Simulation summary

Formula & Space group & Functional & Mean Bader atomic volume of silver [Å3] & Mean Bader atomic volume of barium [Å3] & Mean Bader atomic volume of titanium [Å3] & Mean Bader atomic volume of oxygen [Å3] \\
\hline
Ba$_4$AgTi$_3$O$_{12}$ & Im$\bar{3}$m & DFT-r2SCAN & 11.5 & 20.6 & 7.0 & 12.2 \\